Q: What does PBEsol give for the (100) surface plane of tetragonal LiAg3Cl4 in I-42m, tetragonal (thickness t = 5.8 Å)?
A: The ionization potential is 6.93 eV.